First-principles data

crystal, symmetry, method, mean EB(Sc 2p3/2) with the core hole included [eV], range of Sc 2p3/2 core-level binding energies across sites [eV]
Sc6Fe2Cd, Immm, "r2SCAN, with a core hole", 398.21, 0.22